Al6AsP4Sb in Cm, no. 8 | DFT-PBEsol (remark: doubtful) | mean electron effective mass 0.31 m_e